Computed values

Task: estimate the rev-vdW-DF2 result for CHCHCHC* on Al/Rh-terminated RhAl(110).
Answer: nearest-neighbour C_ads–Rh_surf distance 1.98 angstrom, nearest-neighbour C_ads–Al_surf distance 2.15 angstrom, longest C-C bond length in the adsorbate 1.42 angstrom and max. C-H bond length (adsorbate) 1.11 angstrom

Task: estimate the HSE06 on r²SCAN geometries result for an O atom (bonded to 2 In, 1 Ga and 1 Zn; 3.65 Å from the defect) at an O vacancy holding one H (charge +1; as H on metal; the missing O was bonded to 1 Ga and 3 Zn; nearest metals Ga at 1.8 Å, Zn at 1.9 Å, Zn at 2.9 Å, Zn at 3.1 Å and Ga at 3.3 Å) in InGaZnO₄ quenched into the amorphous state at 3 K ps⁻¹ (remark: such values missed their lab check; a learned potential made the glass; includes a lasting rearrangement of the glass).
Answer: ¹⁷O C_Q 2.12 MHz